| Compound | Functional | Remark | Result |
|---|---|---|---|
| LiI(100)/GaSb(110) junction | r2SCAN+rVV10 | - | ideal work of separation (W_sep) 0.279 J/m^2; minimum distance across the interface d_min 2.92 Å; interfacial dipole energy -0.453 eV |
| CdCl2(0001)/Ga2Te5(121) junction, lattice match 2 | r2SCAN+rVV10 | - | ideal work of separation (W_sep) 0.191 J/m^2; minimum distance across the interface d_min 3.57 Å; interfacial dipole energy -0.0563 eV |
| LaOCl(001)/PbZrO3(001) junction | r2SCAN+rVV10 | - | ideal work of separation (W_sep) 0.647 J/m^2; minimum distance across the interface d_min 2.77 Å; interfacial dipole energy -0.322 eV |
| PbSe(110)/InAs(110) junction | r2SCAN+rVV10 | - | ideal work of separation (W_sep) 0.916 J/m^2; minimum distance across the interface d_min 2.71 Å; interfacial dipole energy -0.330 eV |
| Ca(111)/Pb(111) junction, lattice match 2 | r2SCAN+rVV10 | - | ideal work of separation (W_sep) 1.30 J/m^2; minimum distance across the interface d_min 3.13 Å; work function of the film minus that of the substrate -0.598 eV |
| film of V(110) on Ta2O5(100) | r2SCAN+rVV10 | this method failed a lab check: a work of adhesion's change between two substrates | separation work 2.89 J/m^2; adhesion work (no more than twice the surface energy of the metal) 2.89 J/m^2; Young's contact angle 90.6 ° |
| InSe(0001) [P-6m2]/BaAl2O4(0001) junction | r2SCAN+rVV10 | - | ideal work of separation (W_sep) 0.335 J/m^2; minimum distance across the interface d_min 2.89 Å; interfacial dipole energy -0.421 eV |
| Fm-3m NdS(100) on Im-3m Mo(110), fit 2 | r2SCAN+rVV10 | - | ideal work of separation (W_sep) 1.94 J/m^2; minimum distance across the interface d_min 2.58 Å; work function of the film minus that of the substrate -2.12 eV |
| R-3m RbLaSe2(10-14) on R-3m RbNdSe2(10-14) | r2SCAN+rVV10 | - | ideal work of separation (W_sep) 0.890 J/m^2; minimum distance across the interface d_min 3.00 Å; interfacial dipole energy -0.127 eV |
| BaSiF6(10-10)/SrGeO3(10-1) junction | r2SCAN+rVV10 | - | ideal work of separation (W_sep) 0.753 J/m^2; minimum distance across the interface d_min 2.47 Å; interfacial dipole energy -0.156 eV |
| Pm-3m BaMoO3(110) on P21/m MoTe2(001) | r2SCAN+rVV10 | - | ideal work of separation (W_sep) 0.436 J/m^2; minimum distance across the interface d_min 2.86 Å; work function of the film minus that of the substrate -1.19 eV |
| PbSe(110)/trigonal SiO2(01-11) junction | r2SCAN+rVV10 | - | ideal work of separation (W_sep) 0.257 J/m^2; minimum distance across the interface d_min 2.13 Å; interfacial dipole energy -0.927 eV |
| AlInAs2(100) [zincblende (110)]/cubic ZrO2(110) junction | r2SCAN+rVV10 | - | ideal work of separation (W_sep) 1.21 J/m^2; minimum distance across the interface d_min 1.72 Å; interfacial dipole energy 2.46 eV |
| ZnPdF6(01-12)/rhombohedral Al2O3(01-12) junction | r2SCAN+rVV10 | - | ideal work of separation (W_sep) 1.27 J/m^2; minimum distance across the interface d_min 1.81 Å; interfacial dipole energy 2.30 eV |
| WC(10-11)/Pd5B2(201) junction, lattice match 4 | r2SCAN+rVV10 | - | ideal work of separation (W_sep) 3.78 J/m^2; minimum distance across the interface d_min 2.16 Å; work function of the film minus that of the substrate -0.684 eV |
| hexagonal Co(0001)/CdCl2(0001) junction | r2SCAN+rVV10 | this method failed a lab check: work of separation | ideal work of separation (W_sep) 0.315 J/m^2 |